DFT results

Within rev-vdW-DF2, subsurface interstitial Cl under the Al-terminated θ-CuAl2(001) surface (1.4 Cl atoms/nm², most stable site 2.15 to 4.3 Å deep) (remark: metastable, as a structure with a displaced host atom lies lower) is found to have a height of Cl above the clean surface's top atoms of -3.93 Å, a distance from Cl to the nearest Al of 2.33 Å and a Bader charge of Cl of -1.16 e.

Within HSE06 on r2SCAN geometries, an In atom (with a share of the trapped electrons; neighbours O at 2.10, 2.15, 2.15 and 2.18 Å; nearest metal In at 2.91 Å; 1.9 Å from the defect) at an O vacancy (charge 0; the missing O was bonded to 4 In; nearest metals In at 1.9 Å, In at 2.2 Å, In at 2.6 Å, In at 2.7 Å and Zn at 3.2 Å) in a-In–Ga–Zn–O with cation ratio In:Ga:Zn = 2:1:1 (remark: such values missed their lab check, which had only other elements; a learned potential made the glass) is found to have a quadrupole coupling C_Q of ¹¹⁵In of -211 MHz and a field-gradient asymmetry η of 0.29.

Within HSE06 hybrid DFT, a regular Si-O bond near the interface of HfO2/SiO2 on Si0.75Ge0.25(001) strained to Si (0.5 Å into the amorphous SiO2 from interface 1, the upper (001) face of Si0.75Ge0.25 against SiO2, total charge 0, reaction: Si-O + H2O → Si-OH + H-O) (remark: one path at one site in one model; may include a change elsewhere in the stack; the end differs between HSE06 and r2SCAN; not checked against measurements) is found to have an energy of the final state relative to the neutral site alone and H2O in the gas of 0.25 eV.

Within RPBE//rev-vdW-DF2, Mo(OH) surface species on a Mo5Si3(110) slab with silicon termination (remark: the same calculation in rev-vdW-DF2 missed its lab check) is found to have a formation energy (against Mo(s), H2O(g) and H2(g)) of -0.02 eV.